[r2SCAN+rVV10] RbP7 [Pbcm]: heat of formation = -0.2 eV per atom
[r2SCAN+rVV10] MnMo2Se4S2 [Cc, #9]: heat of formation = -0.7 eV per atom
[DFT-r2SCAN] Ca4In3Sn [P4/mmm]: heat of formation = -0.6 eV per atom
[DFT-r2SCAN] CrMnB [C2/m, #12]: heat of formation = -0.2 eV per atom